| compound | symmetry | functional | surface formation energy [J m⁻²] |
|---|---|---|---|
| CaPb3 (110) | Pm-3m, cubic | PBE | 0.49 |